strontium pyrophosphate (Sr2P2O7) (C2/m, no. 12)
functional: DFT-PBEsol
effective mass of electrons: 0.49 m_e

Cs2PdH2 (Pnnm, no. 58)
functional: DFT-PBEsol
effective mass of electrons: 0.80 m_e

SrCaCu4O4 (I-4m2)
functional: AM05
effective mass of electrons: 0.41 m_e

Ga4Al2PSb3As2 (P1, no. 1)
functional: DFT (r2SCAN)
effective mass of electrons: 0.07 m_e

ordered Mg0.4Cd0.4Zn0.2S (Cm, no. 8)
functional: PBEsol+D3
effective mass of electrons: 0.19 m_e

CsK2Au3C6 (C2/m, no. 12)
functional: DFT (r2SCAN)
effective mass of electrons: 0.39 m_e

ordered BiOBr0.5I0.5 (P4mm, no. 99)
functional: DFT (r2SCAN)
effective mass of electrons: 0.36 m_e

Al5As4Bi (I-4, no. 82)
functional: r2SCAN+rVV10
remark: doubtful
effective mass of electrons: 0.32 m_e

La2GdAl3F18 (Immm, no. 71)
functional: HISS
effective mass of electrons: 0.64 m_e

Sr4BiSbO (Cmcm, no. 63)
functional: DFT-PBEsol
effective mass of electrons: 0.19 m_e

Hf2Zr2SnS10 (C2/m, no. 12)
functional: rVV10
effective mass of electrons: 0.64 m_e

ordered PbS0.75Se0.25 (P21/m, no. 11)
functional: MS0
remark: doubtful
effective mass of electrons: 0.16 m_e

GeSbTe (Pnna), sheet, 2 layers
functional: HSE06+D3(BJ)
effective mass of electrons: 0.45 m_e

Mg3SeS2 (Pm, no. 6)
functional: r2SCAN+rVV10
effective mass of electrons: 0.25 m_e

Cd4HgS4Se (Imm2)
functional: optB88-vdW
effective mass of electrons: 0.06 m_e

Sc3BiS6 (P21/m, no. 11)
functional: TM
effective mass of electrons: 1.17 m_e

Cs2Na4CuAgO4 (Cmmm, no. 65)
functional: rSCAN
effective mass of electrons: 0.53 m_e

ordered SrSi0.5Ge0.5F (Cm, no. 8)
functional: DFT (LDA)
remark: doubtful
effective mass of electrons: 0.29 m_e

ordered Mg0.25Cd0.625Hg0.125S (Fmm2, no. 42)
functional: PBEsol+D3
effective mass of electrons: 0.15 m_e

Bi2Sb4SeTe8 (Cm, no. 8)
functional: HSEsol
effective mass of electrons: 0.13 m_e

ZrAuGa (F-43m, no. 216)
functional: hybrid DFT (HSE06)
effective mass of electrons: 0.36 m_e

ordered LuMo0.5W0.5N3 (R3, no. 146)
functional: vdW-DF-cx
effective mass of electrons: 0.57 m_e

MgGa2HfO6 (R3, no. 146)
functional: r2SCAN-L
effective mass of electrons: 0.39 m_e

SrCaRuH6 (F-43m)
functional: DFT (LDA)
effective mass of electrons: 0.66 m_e